Relaxed structures from a DFT study of Y on Ca's site next to interstitial H in CaF2 (Fm-3m)

They can include metastable forms, forms that only their symmetry keeps from distorting, and reference structures, such as a clean host or a free molecule. Many lattices were held, and may come from another functional. Learned potentials proposed many of the starting structures, and made any amorphous part.

A supercell with the defect (23 Ca, 48 F, 1 H and 1 Y atoms), relaxed in r2SCAN:
73
Lattice="2.7193 5.4386 8.1578 -5.4386 -2.7193 8.1578 10.8771 -2.7193 2.7193" pbc="T T T"
Ca 2.707 -0.004 2.732
F 4.085 -1.362 4.078
F 6.799 -1.389 4.084
F 9.526 -1.389 4.088
F -1.345 -1.35 4.062
F 1.369 -1.346 4.106
F 1.362 1.365 4.077
F 4.094 1.367 4.062
Ca 2.737 -2.724 5.445
Ca 8.166 -2.727 5.441
Ca 5.427 0.006 5.43
Ca 2.776 2.744 5.383
Ca 0.001 -0.002 5.52
F -1.411 -1.396 6.739
F 1.444 1.484 6.713
F 1.411 -1.398 6.758
F 4.083 -1.352 6.807
F 6.792 -1.354 6.786
F 9.514 -1.365 6.795
F 4.08 1.362 6.797
F 6.778 1.376 6.779
Ca 8.108 0.027 8.105
Ca -5.435 -2.718 8.155
Ca -0.007 -2.658 8.154
Ca 5.439 -2.706 8.175
Ca -2.655 -0.015 8.155
Ca 2.661 -0.015 8.16
H 0.004 0.3 8.158
Y 0.005 2.512 8.157
Ca 5.429 2.724 8.157
F 9.439 -1.231 9.434
F 1.351 -4.099 9.519
F 4.077 -4.104 9.524
F 6.795 -4.077 9.513
F -4.084 -1.359 9.506
F 4.082 -1.366 9.525
F 6.8 -1.363 9.519
F 4.095 1.351 9.523
F 6.815 1.366 9.509
F 1.314 4.02 9.47
F 4.063 4.084 9.524
F 6.79 4.074 9.517
F -1.409 -1.4 9.56
F 1.413 -1.417 9.561
F 9.561 1.306 9.566
F 12.189 1.309 9.567
F -1.445 1.483 9.588
F 1.455 1.481 9.594
Ca 0.016 -0.019 10.786
Ca 2.731 -2.741 10.896
Ca 5.446 -0.016 10.873
Ca 2.775 2.745 10.932
Ca 8.16 2.722 10.869
F 1.361 -1.366 12.231
F 4.078 -1.373 12.249
F 6.796 -1.364 12.249
F 9.57 1.308 12.19
F -1.342 1.369 12.207
F 1.368 1.351 12.231
F 4.107 1.357 12.247
F 6.82 1.363 12.237
Ca 5.444 -2.73 13.603
Ca 2.711 0.01 13.592
Ca 8.109 0.033 13.636
Ca -0.004 2.708 13.571
F -1.378 1.368 14.944
F 9.505 1.372 14.941
F 4.071 -1.352 14.97
F 6.793 -1.345 14.982
F 1.352 1.366 14.958
F 4.067 1.356 14.964
F 6.782 1.373 14.982
Ca 5.418 0.002 16.331

A supercell with the defect (23 Ca, 48 F, 1 H and 1 Y atoms), relaxed in HSE06:
73
Lattice="2.7193 5.4386 8.1578 -5.4386 -2.7193 8.1578 10.8771 -2.7193 2.7193" pbc="T T T"
Ca 2.707 -0.004 2.731
F -1.348 -1.352 4.061
F 4.084 -1.363 4.078
F 6.801 -1.387 4.085
F 9.526 -1.389 4.088
F 1.37 -1.345 4.103
F 1.361 1.362 4.076
F 4.095 1.369 4.063
Ca 2.736 -2.725 5.445
Ca 8.167 -2.727 5.44
Ca 5.427 0.006 5.431
Ca 2.775 2.744 5.383
Ca 0.001 -0.002 5.52
F -1.412 -1.394 6.736
F 1.44 1.492 6.717
F 1.409 -1.399 6.755
F 4.085 -1.352 6.807
F 6.792 -1.356 6.788
F 9.516 -1.366 6.797
F 4.077 1.359 6.798
F 6.78 1.375 6.781
Ca 8.109 0.025 8.106
Ca -5.436 -2.718 8.154
Ca -0.007 -2.658 8.153
Ca 5.439 -2.707 8.175
Ca -2.656 -0.016 8.155
Ca 2.659 -0.015 8.16
H 0.007 0.298 8.16
Y 0.005 2.514 8.158
Ca 5.428 2.723 8.157
F 9.442 -1.228 9.44
F 1.35 -4.101 9.519
F 4.077 -4.104 9.524
F 6.792 -4.079 9.511
F -4.084 -1.358 9.505
F 4.083 -1.369 9.526
F 6.801 -1.364 9.52
F 4.096 1.352 9.524
F 6.816 1.364 9.509
F 1.313 4.025 9.467
F 4.06 4.085 9.522
F 6.791 4.075 9.516
F -1.411 -1.4 9.559
F 1.416 -1.416 9.562
F 9.566 1.307 9.568
F 12.185 1.31 9.569
F -1.441 1.489 9.584
F 1.45 1.49 9.591
Ca 0.015 -0.019 10.784
Ca 2.732 -2.741 10.897
Ca 5.446 -0.017 10.874
Ca 2.774 2.746 10.931
Ca 8.162 2.722 10.868
F 1.361 -1.368 12.232
F 9.572 1.307 12.187
F -1.344 1.369 12.206
F 1.37 1.352 12.23
F 4.105 1.355 12.248
F 6.823 1.363 12.238
F 4.081 -1.373 12.25
F 6.795 -1.366 12.25
Ca 5.444 -2.731 13.603
Ca 2.711 0.009 13.593
Ca 8.11 0.032 13.635
Ca -0.005 2.708 13.57
F -1.379 1.368 14.943
F 9.506 1.373 14.938
F 4.071 -1.357 14.972
F 6.794 -1.343 14.984
F 1.349 1.363 14.957
F 4.068 1.357 14.965
F 6.782 1.371 14.982
Ca 5.418 0.001 16.332

A supercell with the defect (23 Ca, 48 F, 1 H and 1 Y atoms), relaxed in PBEsol:
73
Lattice="2.7193 5.4386 8.1578 -5.4386 -2.7193 8.1578 10.8771 -2.7193 2.7193" pbc="T T T"
Ca 2.707 -0.005 2.732
F -1.347 -1.351 4.062
F 4.085 -1.362 4.078
F 6.801 -1.387 4.084
F 9.527 -1.39 4.089
F 1.37 -1.345 4.105
F 1.362 1.362 4.077
F 4.095 1.368 4.062
Ca 2.737 -2.725 5.445
Ca 8.168 -2.726 5.441
Ca 5.426 0.007 5.43
Ca 2.776 2.743 5.383
Ca 0.001 -0.002 5.524
F -1.411 -1.395 6.737
F 1.439 1.489 6.718
F 1.409 -1.399 6.757
F 4.083 -1.351 6.808
F 6.791 -1.354 6.787
F 9.515 -1.365 6.797
F 4.076 1.36 6.796
F 6.779 1.376 6.781
Ca 8.108 0.026 8.105
Ca -5.435 -2.718 8.154
Ca -0.007 -2.657 8.153
Ca 5.439 -2.706 8.175
Ca -2.653 -0.016 8.155
Ca 2.657 -0.016 8.16
H 0.008 0.29 8.161
Y 0.005 2.519 8.158
Ca 5.428 2.723 8.157
F 9.445 -1.229 9.441
F 1.349 -4.1 9.519
F 4.078 -4.104 9.524
F 6.794 -4.078 9.511
F -4.082 -1.358 9.506
F 4.082 -1.368 9.526
F 6.802 -1.363 9.519
F 4.094 1.351 9.524
F 6.814 1.364 9.509
F 1.314 4.024 9.468
F 4.061 4.084 9.524
F 6.791 4.075 9.516
F -1.41 -1.401 9.559
F 1.417 -1.416 9.562
F 9.563 1.307 9.567
F 12.185 1.307 9.568
F -1.44 1.488 9.582
F 1.448 1.488 9.591
Ca 0.016 -0.02 10.78
Ca 2.732 -2.741 10.898
Ca 5.446 -0.018 10.873
Ca 2.775 2.746 10.932
Ca 8.161 2.723 10.868
F 1.36 -1.368 12.231
F 4.08 -1.372 12.25
F 6.795 -1.366 12.25
F 9.571 1.307 12.187
F -1.344 1.367 12.204
F 1.371 1.352 12.23
F 4.105 1.356 12.248
F 6.822 1.364 12.238
Ca 5.445 -2.731 13.604
Ca 2.71 0.01 13.592
Ca 8.11 0.032 13.635
Ca -0.004 2.706 13.569
F -1.378 1.368 14.943
F 9.506 1.374 14.939
F 4.07 -1.354 14.972
F 6.795 -1.343 14.983
F 1.349 1.364 14.957
F 4.067 1.358 14.964
F 6.781 1.372 14.982
Ca 5.417 0.002 16.332

A supercell with the defect (23 Ca, 48 F, 1 H and 1 Y atoms), relaxed in RPBE:
73
Lattice="2.7193 5.4386 8.1578 -5.4386 -2.7193 8.1578 10.8771 -2.7193 2.7193" pbc="T T T"
Ca 2.707 -0.004 2.732
F 4.084 -1.363 4.078
F 6.8 -1.386 4.084
F 9.527 -1.39 4.088
F -1.346 -1.349 4.063
F 1.371 -1.342 4.108
F 1.361 1.363 4.075
F 4.096 1.369 4.061
Ca 2.737 -2.724 5.446
Ca 8.167 -2.728 5.44
Ca 5.426 0.007 5.429
Ca 2.778 2.746 5.381
Ca 0.001 -0.001 5.521
F -1.409 -1.394 6.739
F 1.446 1.48 6.713
F 1.407 -1.398 6.76
F 6.791 -1.356 6.786
F 9.516 -1.365 6.795
F 4.084 -1.349 6.808
F 4.078 1.36 6.798
F 6.778 1.378 6.779
Ca 8.106 0.028 8.103
Ca -0.007 -2.66 8.153
Ca 5.439 -2.706 8.176
Ca -2.657 -0.015 8.155
Ca 2.66 -0.014 8.16
H 0.009 0.303 8.162
Y 0.005 2.503 8.158
Ca 5.428 2.724 8.158
F 9.437 -1.239 9.435
F 1.348 -4.1 9.518
F 4.077 -4.104 9.524
F 6.794 -4.078 9.512
F -4.082 -1.357 9.504
F 4.081 -1.366 9.525
F 6.8 -1.363 9.52
F 4.096 1.352 9.523
F 6.813 1.365 9.509
F 1.318 4.023 9.471
F 4.062 4.085 9.524
F 6.792 4.075 9.516
F -1.408 -1.4 9.557
F 1.415 -1.416 9.559
F 9.559 1.306 9.564
F 12.189 1.307 9.564
F -1.447 1.48 9.588
F 1.456 1.479 9.597
Ca 0.017 -0.019 10.782
Ca 2.732 -2.742 10.898
Ca 5.446 -0.017 10.873
Ca 2.777 2.748 10.934
Ca 8.161 2.721 10.868
F 1.359 -1.366 12.23
F 4.079 -1.371 12.249
F 6.793 -1.366 12.249
F 9.568 1.308 12.191
F -1.341 1.369 12.204
F 1.37 1.352 12.232
F 4.106 1.356 12.249
F 6.821 1.365 12.237
Ca 5.444 -2.73 13.603
Ca 2.711 0.01 13.592
Ca 8.108 0.036 13.637
Ca -0.004 2.708 13.57
F -1.377 1.369 14.944
F 9.506 1.374 14.941
F 4.071 -1.354 14.969
F 6.794 -1.343 14.983
F 1.35 1.365 14.959
F 4.067 1.357 14.965
F 6.78 1.374 14.985
Ca 5.416 0 16.334
Ca -2.717 2.719 16.312
